Simulation summary

When indium gold aluminum arsenide (In3Au3AlAs7) [No. 160] (at the lattice parameters of In3Ga3AlAs7) is calculated with DFT-PBEsol, the density of states within about 0.4 eV of the Fermi energy is 0.450 states/eV per atom.